First-principles data

formula, system, method, remark, ²⁹Si a_iso [MHz], ²⁹Si anisotropic hyperfine parameter b (with A∥ = a + 2b) [MHz]
4H-CSi, "fluorine-silicon pair (FC–SiC), 4H polytype, charge 0, spin 1/2, on the quasi-cubic site of C and the quasi-cubic site of C, about C1 symmetry, nucleus: Si with 3 C at 1.86 to 1.88 Å, with the most spin", r2SCAN on HSE06 geometries, the isotropic part lacks core polarization, -460, -55.6